DFT results

As₂SSeBrCl [#6] by LDA -> electron effective mass 0.35 m0
Lu₂SO₂ [#46] by rVV10 -> electron effective mass 0.43 m0